First-principles data

Ti₃ZrC₄ (space group P6̄m2), using the Hf₃ZrC₄ cell parameters by WC -> electronic DOS in a window of about ±0.2 eV centered on the Fermi energy 0.221 states/eV per atom
PtTeSe4 (space group C2/m) by r²SCAN+rVV10 -> bulk modulus 35 GPa
RbMgAgTe₂ (space group I4̄m2) by PBEsol+SOC (remark: doubtful: it includes the strain energy of another functional's geometry) -> heat of formation -0.74 eV/atom
CaSnSeTe (space group Pmm2) by SevenNet-0 (machine-learned potential) -> lowest zone-center optical phonon frequency (negative if imaginary) 28.25 cm⁻¹
Ir₂CuAl (space group Fm3̄m) by DFT (PBEsol) -> heat of formation -0.34 eV/atom
Li₂Pd₃Zn (space group P4/mmm) by LDA (VWN) -> electronic DOS in a window of about ±0.2 eV centered on the Fermi energy 0.200 states/eV per atom
PtCu₂ (space group P3̄m1) by vdW-DF-C09 -> electronic DOS in a window of about ±0.2 eV centered on the Fermi energy 0.344 states/eV per atom, mean Fermi velocity ⟨v_F⟩ 8.575 10⁵ m/s
VMo₂N₃ (space group R32) by DFT (PBEsol) -> heat of formation -0.86 eV/atom
Al2Ga2PAs2Sb (space group P1) by SevenNet-0+D3(BJ) (machine-learned potential) -> Hill shear modulus 26.27 GPa, VRH-averaged elastic modulus E 69.92 GPa, highest phonon frequency at q = 0 for the cell used in the calculation 387.0 cm⁻¹, alloy formation enthalpy from the I4̄ parent compounds Ga₄PAs₂Sb and Al₄PAs₂Sb -8.700 meV atom⁻¹, VRH Poisson's ratio 0.331, calculated Vickers hardness (empirical relation) 3.967 GPa
Zn₃HgS₃Te (space group Pmm2) by r2SCAN meta-GGA -> crystallographic density D_x 5.581 g cm⁻³, average distance from each atom to its closest neighbor 2.418 Å, lattice parameter along the a axis 4.000 Å, lattice parameter b 4.043 Å, c lattice constant 11.41 Å, mean distance between the zinc site and the 4 closest atoms 2.407 Å
SnO (space group Pmn21), -2% biaxial strain in the (001) plane by DD-r²SCANH -> theoretical band gap 2.35 eV [experiment: unstrained SnO (P4/nmm): band gap = 0.7 eV]
Y₃LuNi₄Sb₄ (space group P4̄3m) by r2SCAN meta-GGA -> heat of formation -0.99 eV/atom